Simulation summary

Within PBEsol, Zr2Re12P7 (space group P-6) is found to have an E_form of -0.3 eV/atom. MoO3 (space group Pc) was studied in r²SCAN, where its hydrostatic charge constant (d_h) equals 14.7 pC/N, its highest piezoelectric charge constant in shear equals 378.0 pC/N and its maximum thickness-shear electromechanical coupling coefficient k² equals 83.9 %.